DFT results

crystal  system  functional  remark  isotropic ¹¹⁵In hyperfine coupling [MHz]  principal ¹¹⁵In hyperfine value (smallest in size) [MHz]  principal ¹¹⁵In hyperfine value (middle in size) [MHz]  principal ¹¹⁵In hyperfine value (largest in size) [MHz]
amorphous InGaZnO4 (cooled at 3 K/ps)  In atom (neighbours O at 2.11, 2.12, 2.22, 2.24 and 2.29 Å; nearest metal Zn at 3.00 Å; 4.64 Å from the defect) at an O vacancy (charge +1; the missing O was bonded to 1 In, 1 Ga and 2 Zn; nearest metals Ga at 1.9 Å, Zn at 2.0 Å, Zn at 2.3 Å, In at 2.5 Å and Zn at 3.0 Å)  HSE06 on r²SCAN geometries  not checked against measurements; a learned potential made the glass; this method's Ga and In couplings were 30 to 70% too small in two measured radicals; the isotropic part lacks core polarization; this form is never the stable one in HSE06  176  172  172  185